First-principles data

| formula | symmetry | method | calculated excess of the least direct gap over the band gap by DD-RSH-CAM [eV] |
|---|---|---|---|
| orthorhombic SnB₄S₇ | Pmn2₁, orthorhombic | DD-RSH-CAM with spin-orbit coupling | 0.18 |
| cubic K₆MgBr₆Cl₂ | Fm3̄m, cubic | DD-RSH-CAM with spin-orbit coupling | 0.00 |